Simulation summary

1. amorphous In-Ga-Zn oxide (In:Ga:Zn = 1:2:1), O atom (bonded to 2 In and 1 Ga at 1.84 to 2.18 Å), defect-free, quenched sample 8: HSE06 on r2SCAN geometries (remark: such values missed their lab check; a learned potential made the glass) quadrupole coupling C_Q of ¹⁷O 5.46 MHz
2. P* on Pt(111), most favorable site, 2.1 P atoms nm⁻²: rev-vdW-DF2 (remark: this method missed its lab check on pure metals) adsorption energy (P taken from gaseous PH3 minus 3/2 H2, negative if exothermic) -2.43 eV
3. dimerized Si(100) (2×1) with a monolayer of H, one on each dimer atom, V atom (in Cl2OV; bonded to O and 2 Cl, and to Si of the surface) of the adsorbed product of the step Si-H* + VOCl3 → Si-VOCl2* + HCl, θ = 0.85 nm⁻²: PBEsol ΔSCF on r2SCAN+rVV10 geometries (remark: not checked against measurements; the product may have lower forms; less sure, as electrons probably drifted into a level that the hole pulls down; less sure for a transition metal in a compound) core-level V 2p3/2 binding-energy shift (relative to V bonded to O and 3 Cl in gaseous VOCl3) -4.43 eV
4. bare monoclinic WO3(001), reaction WF6 → WF5* + F* (dissociative adsorption), 1.08 nm² cell: r2SCAN+rVV10 length of the new W-O bond in the product 1.88 Å, length of the new F-W bond in the product 1.91 Å
5. reaction Sc(Me-amd)Cp2* → Sc(Me-amd)(Cp)* + (Cp)* on Al/Sc-terminated Al3Sc(111) precovered with 6.9 CH3 per nm², 2.03 nm² cell, Me-amd: N,N'-dimethylacetamidinate: r2SCAN+rVV10//rev-vdW-DF2 (remark: the same calculation in rev-vdW-DF2 missed its lab check on clean surfaces' barriers; only an estimate, as no saddle converged) activation barrier from the adsorbed reactant 1.96 eV, energy of the transition state relative to the gas-phase reactant 1.24 eV
6. NiSi (space group Pnma), Ga-O pair (Ga on Si's site and O off-centre on a vacant Ni site), MnP type structure, 96-site supercell, 3.63 Å apart, on lattice sites 4.09 Å apart, sharing no host neighbours, O beside 3 Si: r2SCAN meta-GGA (remark: not checked against measurements; may include binding to the vacancy beside O) binding energy (positive if they attract) -0.009 eV
7. NbAl3 (space group I4/mmm), Pd on Nb's site: r2SCAN meta-GGA Bader charge of Pd -1.77 e, magnetic moment of Pd 0 μB, relaxation volume -1.5 Å³, shortest Pd-Al distance 2.64 Å
8. amorphous Ta2O5 with 4.7 OH per nm², etch step *Ta + *OH + HBr(g) → *Ta-Br + H2O(g) (HBr turning OH into H2O), at a site with one Ta that starts bonded to O at 1.86, O at 1.90, O at 1.93, O at 1.97, O at 2.16 and O at 2.17 Å, 1.27 nm² cell: r2SCAN+rVV10 (remark: not checked against measurements; one patch of a glass that a learned potential made; the surface is metastable, as it has a lower form) adsorption energy before reaction (negative if bound) -0.45 eV, reaction energy (from the separated reactants to the separated products) -0.31 eV, reaction energy (from the separated reactants to the separated products, at the best site found) -0.48 eV, reaction energy (from the separated reactants to the adsorbed products, before desorption) -0.58 eV